Calculated properties

When Rb2TlI3 in Immm (+1.5% (001) biaxial strain, out-of-plane dimension fixed) is calculated with hybrid DFT (HSE06), the average nearest-neighbor distance is 3.660 Å, the shortest Tl–X distance (X in the first shell) is 3.621 Å and the largest Tl–ligand distance in the first coordination shell is 3.719 Å.

When GePb9 in R3m is calculated with HISS, the calculated E_gap is 0.00 eV.

We ran BEEF-vdW on NaAcSeTe in R3m and found that its hole effective mass (harmonic mean over directions) is 0.696 m_e.

We ran DFT (PBEsol) on ordered MnS0.25Se0.75 in Cm (remark: not the ground state) and found that its N(E) within ~0.2 eV of E_F is 0.550 states/eV per atom, its spin polarization ratio near the Fermi energy is -43.15 % and its maximum site-projected spin moment is 4.283 Bohr magnetons.

We ran DFT (PBEsol) on AuSn in R-3m and found that its compression modulus is 71 GPa.

When Na2LiRhH6 in P-3m1 (+1.6% biaxial strain in the (0001) plane, other dimensions held) is calculated with hybrid DFT (HSE06), the calculated lowest direct band-gap energy E_dir is 4.314 eV, the energy relative to the unstrained structure is 1.100 meV/atom and the mean in-plane stress σ_∥ (positive = tensile) is 0.911 GPa.

When Cs2SrS2O8 in R-3m is calculated with hybrid DFT (HSE06), the calculated E_gap is 7.57 eV.

We ran DD-r2SCANH on ordered In0.5Al0.5P0.5As0.5 in P3m1 (at a pressure of 3 GPa) and found that its calculated E_gap is 2.27 eV.

We ran hybrid DFT (HSE06) on BeCd2O3 in Imm2 and found that its calculated E_gap is 1.92 eV.

When Mn2AlB2 MAB phase is calculated with PET-OMat-S (machine-learned potential) (remark: without LO-TO splitting), the highest Γ-point phonon frequency is 898 1/cm.

We ran HSE12 on inverse Heusler Mn2FeAl (using the Mn2FeGa cell parameters) and found that its calculated E_gap is 0.00 eV.

When Hf4N in Pm-3m is calculated with LAK, the N(E) within ~0.2 eV of E_F is 0.866 states/eV per atom.

When Sn3SiS8 in P-4 is calculated with DFT (PBEsol) (remark: doubtful), the hole effective mass (harmonic mean over directions) is 0.606 m_e.

When CuGa3As2Te2 in P-4m2 (+1% equibiaxial strain in (110)) is calculated with PET-OMat-S+D3(BJ) (machine-learned potential) (remark: without LO-TO splitting), the highest Γ-point phonon frequency is 254 1/cm.

We ran hybrid DFT (HSE06) on Cd2Hg3S5 in R3m and found that its average volume per atom is 25.8 A^3/atom.

We ran r2SCAN+D3(BJ) on TiPtSe3Te in P3m1 (remark: without LO-TO splitting) and found that its highest Γ-point phonon frequency is 286 1/cm.